DFT results

compound & system & functional & remark & passivation reaction energy (negative if exothermic) exchanging atoms with N2 molecules and graphite (Fermi level at mid-gap of 4H-SiC) [eV] \\
\hline
a Si vacancy with 3 N in place of 3 C beside it near the interface of SiO2 on the polar faces of 4H-SiC & 3.2 Å into the 4H-SiC from interface 1, the Si face, (0001), of 4H-SiC against SiO2 & DFT-HSE06 & one site in one model; the defect moves or rebonds away from this site; not checked against measurements & -8.83 \\